[PBEsol on HSE06 geometries] 4H-SiC [P63mc], As on Si's site next to Mg on Si's site, 4H polytype, charge +1, spin 1, on the hexagonal site of Si and the quasi-cubic site of Si, about Cs symmetry (remark: such values missed their lab check; not corrected for spin contamination; values under 150 MHz may be the supercell's): zero-field splitting D (spin-spin part only) = 1372 MHz, size of the zero-field splitting E (spin-spin part only) = 62 MHz